MnAl₂O₅(001) (Cmcm); DFT-r2SCAN; γ_surf 1.33 J/m^2
Ti2Ru5OsAl4 (P-3m1), (11-20) surface; DFT-r2SCAN; Ead (intact N₂, r2SCAN) -1.59 eV
CsTaF6 (R-3); DFT-r2SCAN; volume 18.1 Å³/atom
LaPt₂B (P6₂22); DFT-r2SCAN; shear elastic modulus 35 GPa; tensile modulus 98 GPa
Y₆ThSe₈(100) (Fm3̄m), slab: large; DFT-r2SCAN; adsorption energy E_ads of H at the r2SCAN level -0.44 eV
BaTcO₃(112̄0) (P6₃/mmc); DFT-r2SCAN; γ_surf 1.25 J/m^2
BaRh₈Ga₆Bi₂ (P4/mmm); DFT-r2SCAN; Wulff shape elongation 1; flatness of the Wulff polyhedron 3.67; area fraction of the dominant facet family in the Wulff shape 64 %; weighted surface energy of the Wulff shape 0.65 J/m^2; energy of formation for a particle 5 nanometres in size -0.545 eV/atom; Wulff shape sphericity Ψ 0.70
Zn₃In₃GaAl₃SnSbN₁₂ (P1); r2SCAN+rVV10; mass per unit volume 6.01 g/cm3; E_coh per atom 4.32 eV/atom
Os₂TaAl (Fm3̄m); DFT-r2SCAN; net spin moment 0.00 Bohr magnetons per atom
alpha-Sr₂V₂O₇; DFT-r2SCAN; shear elastic modulus 25 GPa; tensile modulus 67 GPa
Sc3Hf6Ti3AsTe23 (P31m); DFT-r2SCAN (remark: the magnetic order is undecided); largest atomic magnetic moment 0.42 μ_B; saturation magnetization 0.00 T; magnitude of the spin polarization at the Fermi level 0.00 %; energy of the lowest non-ferromagnetic order relative to the ferromagnetic state -2 meV per magnetic atom
Li₂H₄TeO₆ (C2/m); DFT-HSE06; calculated Eg^dir 5.37 eV
NbMnCo(211) (Imma); DFT-r2SCAN; γ_surf 2.54 J/m^2
ZnBeS₂ (Pna2₁); DFT-HSE06; HSE06 hole complexity factor 0.9; minimum effective mass of holes over all directions at the HSE06 level 0.88 m_e; largest principal hole effective mass (HSE06) 1.48 m_e; min[E_VB1(k) − E_VB2(k)] for the top two valence bands near the VBM (HSE06) 0.04 eV; assured HSE06 complexity factor for holes 0.9; assured hole density-of-states effective mass (HSE06) 1.02 m_e
Bi₁₂PdTa₃O₂₇F(001) (P1); DFT-r2SCAN; γ_surf 0.59 J/m^2
ordered Mg₀.₈Zn₀.₂S(102) (P2/m); r2SCAN+rVV10; γ_surf 0.66 J/m^2
Ta₁₉Nb₄Pb₂ (P4/mmm); DFT-r2SCAN; bulk modulus K 158 GPa
LiSr₆La₂V₃O₁₆ (Cm); r2SCAN+U; volume 13.2 Å³/atom
ordered Ga₀.₅Al₀.₅Se₀.₅S₀.₅ (R3m); DFT-r2SCAN; calculated electronic band gap 1.86 eV
Sm₂MgHfO₆ (P2₁/c); DFT-r2SCAN; high-frequency dielectric constant ε∞ 4.16; lowest Γ-point optical vibrational wavenumber 77 cm-1; highest phonon frequency at Γ with the non-analytical term correction 693 cm-1
SnGe7Te8 (R3m); r2SCAN+rVV10; net spin moment 0.00 Bohr magnetons per atom
ZrMnGe (Pnma); DFT-r2SCAN; shear elastic modulus 85 GPa; tensile modulus 207 GPa
ordered Ba₀.₅Sr₀.₅O₂ (C2/m); DFT-r2SCAN; mass per unit volume 5.24 g/cm3; E_hull (compound itself excluded from the hull) 14 meV atom⁻¹; E_coh per atom 4.61 eV/atom
Hf3TiN2 (Amm2), (031) surface; DFT-r2SCAN; γ_surf 2.25 J/m^2
Li₄Cd₂P₂Se (P3̄m1), neutral Se vacancy defect (Vac_Se); DFT-r2SCAN; total magnetic moment difference (cell with one vacancy minus perfect cell) 0.00 μ_B
Ta2BC (Cmcm); DFT-r2SCAN; mass per unit volume 14.12 g/cm3; E_hull (compound itself excluded from the hull) 47 meV atom⁻¹; E_coh per atom 8.13 eV/atom; DOS at the Fermi level 0.33 per eV per atom
Cs₂Sc₄O₇ (C2/m); r2SCAN+rVV10; volume 15.1 Å³/atom
Ta₄Ru (I4/m); DFT-r2SCAN; volume 17.0 Å³/atom
LiNi₃O₆ (C2/m); DFT-r2SCAN; bulk modulus K 82 GPa
Mg2ScSbN4 (C2/c); r2SCAN+rVV10; net spin moment 0.00 Bohr magnetons per atom
ordered TaCo₂Ga₀.₇₅Al₀.₂₅ (Pm3̄m); DFT-r2SCAN; bulk modulus K 218 GPa
Ti5MoN6 (P4/mmm); DFT-r2SCAN; bulk modulus K 295 GPa